Computed values

According to PBEsol ΔSCF on r²SCAN+rVV10 geometries, a Si atom (in Cl3Si; bonded to 3 Cl, and to 3 Pd of the surface) of reacted SiHCl3 (split into Cl3Si (on Pd) and H (on Pd)) on adsorbate-free Pd (111) facet (surface coverage 0.95 nm⁻²) (remark: not checked against measurements; other products may be lower) has a ΔBE(Si 2p3/2) vs. Si bonded to H and 3 Cl in SiHCl₃(g) (adsorbate-free surface work function added) of -2.94 eV. At the r²SCAN ΔSCF on r²SCAN+rVV10 geometries level, a Si atom (in C3H9Si; bonded to 3 C, and to O of the surface) of reacted SiMe3Cl (split into C3H9Si (on O) and Cl (on Al)) on clean amorphous Al₂O₃ surface (surface coverage 0.90 nm⁻²) (remark: not checked against measurements; one small patch, and a learned potential made the glass; other products may be lower) shows a Si 2p3/2 core-level shift with respect to Si bound to 3 C and Cl in gaseous trimethylchlorosilane of -0.26 eV, a ground-state (initial-state) contribution to the Si 2p3/2 binding-energy shift relative to Si bonded to 3 C and Cl in gaseous SiMe3Cl of 0.40 eV and a final-state effect in the Si 2p3/2 core-level binding energy shift with respect to Si coordinated to 3 C and Cl in gas-phase TMCS of -0.66 eV. According to r²SCAN ΔSCF on r²SCAN+rVV10 geometries, a Si atom (in H8NSi3; bonded to 3 H and N) of reacted trisilylamine (split into H8NSi3 (on Cu) and H (on Cu)) on bare Cu(100) (coverage 0.99 per nm²) (remark: not checked against measurements; other products may be lower) has a Si 2p3/2 CLS (reference: Si bonded to 3 H and N in SiH₃(NSi₂H₆) gas, WF of the adsorbate-free surface added) of -1.45 eV, an initial-state part of the Si 2p3/2 shift (relative to Si bonded to 3 H and N in gaseous SiH3(NSi2H6), after adding the adsorbate-free surface's work function) of 1.16 eV and a final-state (screening) part of the Si 2p3/2 shift (relative to Si bonded to 3 H and N in gaseous SiH3(NSi2H6), after adding the adsorbate-free surface's work function) of -2.61 eV. At the HSE06 ΔSCF on r²SCAN+rVV10 geometries level, a Si atom (in H8NSi3; bonded to 3 H and N, and to Cu of the surface) of reacted trisilylamine (split into H8NSi3 (on Cu and O) and H (on Cu)) on clean Cu₂O(111) (surface coverage 0.81 nm⁻²) (remark: not checked against measurements; another termination may be more stable; the surface is metastable, as it has a lower form; other products may be lower) shows a shift in Si 2p3/2 binding energy from that of Si bonded to 3 H and N in SiH₃(NSi₂H₆) vapor of -0.32 eV. At the r²SCAN ΔSCF on r²SCAN+rVV10 geometries level, a Si atom (bonded to 2 H and N, and to O of the surface) of intact adsorbed trisilylamine on clean monoclinic HfO₂(1̄11) slab (surface coverage 0.76 nm⁻²) (remark: not checked against measurements; at best metastable, as a reacted form is lower) shows a shift in Si 2p3/2 binding energy from that of Si bonded to 3 H and N in SiH₃(NSi₂H₆) vapor of -1.05 eV, a silicon 2p3/2 initial-state core-level shift relative to Si bonded to 3 H and N in gaseous SiH₃(NSi₂H₆) of 0.46 eV and a ΔBE_final(Si 2p3/2) vs. gas-phase SiH₃(NSi₂H₆), Si with 3 H and N neighbours of -1.51 eV. According to PBEsol ΔSCF on r²SCAN+rVV10 geometries, a Si atom (bonded to 2 N and 2 C) of intact adsorbed SiMe2(NMe2)2 on clean In₀.₅Ga₀.₅As(110) (surface coverage 0.69 nm⁻²) (remark: not checked against measurements; the alloy is an ordered stand-in) has a ΔBE(Si 2p3/2) relative to Si bound to 2 N and 2 C in BDMADMS vapor of 0.22 eV. According to HSE06 ΔSCF on r²SCAN+rVV10 geometries, a Si atom (in Cl2HSi; bonded to H and 2 Cl, and to O of the surface) of reacted SiHCl3 (split into Cl2HSi (on O and Ti) and Cl (on Ti)) on bare anatase TiO2(101) (coverage 0.86 per nm²) (remark: not checked against measurements; other products may be lower) has a Si 2p3/2 binding energy shift vs. gaseous SiHCl₃ (reference Si bonded to H and 3 Cl) of -1.28 eV. At the PBEsol ΔSCF on r²SCAN+rVV10 geometries level, a Si atom (bonded to 2 H and 2 N) of intact adsorbed SiH2(NMe2)2 on Ir(111), with a quarter layer of O in fcc hollows (2×2) (coverage 0.98 per nm²) (remark: not checked against measurements; at best metastable, as a reacted form is lower) shows a core-level Si 2p3/2 binding-energy shift (relative to Si bonded to 2 H and 2 N in gaseous SiH2(NMe2)2, after adding the adsorbate-free surface's work function) of 0.29 eV.